Compound & Symmetry & System & Method & Remark & Result & measured \\
\hline
Te-I & - & - & GGA-PBEsol & - & lowest q = 0 optical phonon frequency ν_opt (minus sign if imaginary) 80.80 cm^-1 & - \\
Ba2O3 & I41md & - & PBE+D3 & - & lowest q = 0 optical phonon frequency ν_opt (minus sign if imaginary) 43.37 cm^-1 & - \\
Al4Cu2CoIr & Cmm2 & - & GGA-PBE & - & lowest q = 0 optical phonon frequency ν_opt (minus sign if imaginary) 98.65 cm^-1 & - \\
zinc-blende Si0.5Ge0.5 & - & +2.25% shear strain between [110] and [001] & GFN1-xTB (tight binding) & - & lowest q = 0 optical phonon frequency ν_opt (minus sign if imaginary) 326.7 cm^-1 & - \\
InGaBN3 & P3m1 & - & SevenNet-l3i5 (machine-learned potential) & - & lowest q = 0 optical phonon frequency ν_opt (minus sign if imaginary) -254.8 cm^-1 & - \\
ordered Sn0.375Si0.125Ge0.5 & P3m1 & -1.5% biaxial strain in the (11-20) plane & r2SCAN meta-GGA & - & lowest q = 0 optical phonon frequency ν_opt (minus sign if imaginary) 30.82 cm^-1 & - \\
FeB-type TiSi & Pnma & +1% uniaxial strain along [010], other dimensions held & PET-OMat-S (machine-learned potential) & - & lowest q = 0 optical phonon frequency ν_opt (minus sign if imaginary) 167.1 cm^-1 & - \\
NiBe & Pm-3m & -0.8% biaxial strain in the (001) plane & GGA-PBEsol & - & lowest q = 0 optical phonon frequency ν_opt (minus sign if imaginary) 501.7 cm^-1 & - \\
FeBiSc2O6 & Cm & - & PET-OMat-S (machine-learned potential) & - & lowest q = 0 optical phonon frequency ν_opt (minus sign if imaginary) 67.85 cm^-1 & - \\
wurtzite InSb & - & - & PET-OMat-S+D3(BJ) (machine-learned potential) & - & lowest q = 0 optical phonon frequency ν_opt (minus sign if imaginary) 20.92 cm^-1 & - \\
β-AlCo & - & +2% uniaxial strain along [111] & MACE-MPA-0 (machine-learned potential) & - & lowest q = 0 optical phonon frequency ν_opt (minus sign if imaginary) 260.7 cm^-1 & - \\
CsCl-type CsI & Pm-3m & -3.6% biaxial strain in the (110) plane, other dimensions held & GGA-PBE & - & lowest q = 0 optical phonon frequency ν_opt (minus sign if imaginary) 51.95 cm^-1; mean electronic dielectric constant ε_∞ 3.361; polarization-averaged long-wavelength refractive index 1.833 & unstrained CsI (Pm-3m): electronic permittivity 3.09 (298 K), refractive index 1.84 (at 420 nm, Na-activated scintillator) \\
CoNiCu & P3m1 & - & EAM (force field) & - & lowest q = 0 optical phonon frequency ν_opt (minus sign if imaginary) 108.1 cm^-1 & - \\
AlW2N3 & P3m1 & - & PET-OMAD-S (machine-learned potential) & - & lowest q = 0 optical phonon frequency ν_opt (minus sign if imaginary) 32.29 cm^-1 & - \\
InS & - & ultrathin sheet & PET-OMat-S (machine-learned potential) & - & lowest q = 0 optical phonon frequency ν_opt (minus sign if imaginary) 35.73 cm^-1 & - \\
wurtzite AlSb & - & +2.25% biaxial strain in the (0001) plane & DFT-LDA & - & lowest q = 0 optical phonon frequency ν_opt (minus sign if imaginary) 45.24 cm^-1 & - \\
CoRu7 & Im-3m & - & PET-OMat-S (machine-learned potential) & - & lowest q = 0 optical phonon frequency ν_opt (minus sign if imaginary) -251.2 cm^-1 & - \\
nickeline (NiAs) & - & -2% biaxial strain in the (0001) plane & GGA-PBEsol & - & lowest q = 0 optical phonon frequency ν_opt (minus sign if imaginary) 141.0 cm^-1 & - \\
Zr3Si5C8 & P3m1 & +1% uniaxial strain along [0001] & GGA-PBE & - & lowest q = 0 optical phonon frequency ν_opt (minus sign if imaginary) -27.93 cm^-1 & - \\
NiPtK4H4 & P4/mmm & -3% uniaxial strain along [110], other dimensions held & GGA-PBEsol & - & lowest q = 0 optical phonon frequency ν_opt (minus sign if imaginary) 31.72 cm^-1 & - \\
ordered Sn0.25Ge0.75Te & R3m & - & r2SCAN meta-GGA & - & lowest q = 0 optical phonon frequency ν_opt (minus sign if imaginary) 45.41 cm^-1 & - \\
GeSe & - & ultrathin sheet & GGA-PBE & - & lowest q = 0 optical phonon frequency ν_opt (minus sign if imaginary) 75.05 cm^-1 & - \\
α-Ti & P63/mmc & - & MACE-MPA-0 (machine-learned potential) & - & lowest q = 0 optical phonon frequency ν_opt (minus sign if imaginary) 111.3 cm^-1 & - \\
NbAlCSi & R3m & - & SevenNet-l3i5 (machine-learned potential) & doubtful: it relaxed to a cell whose proportions differ from the given one's by over 8% & lowest q = 0 optical phonon frequency ν_opt (minus sign if imaginary) 146.6 cm^-1 & - \\